Computed values

When ZnSiO3 (high-pressure P21/c clinopyroxene) is measured, the bulk modulus is 68 GPa (high-pressure phase, K0 referred to zero pressure). Calculations on rhombohedral ZnSiO<sub>3</sub> (zinc metasilicate) (R32) with MACE-MPA-0 (machine-learned potential) yield a bulk elastic modulus of 205 GPa. Calculations on tetragonal HgZnI<sub>4</sub> (P-4m2) (uniaxial [100] strain of -2.4%) with SevenNet-0+D3(BJ) (machine-learned potential) yield a volume of 37.4 Å^3/atom.